an O vacancy with added 2 F near the interface of amorphous SiO2 on amorphous InGaZnO4 (model 2), 5.7 Å into the amorphous SiO2 from interface 1 by r2SCAN (remark: one site in one model; shallow levels aren't counted) → Fermi-level-independent charge state in the band gap of amorphous InGaZnO4 0.00 e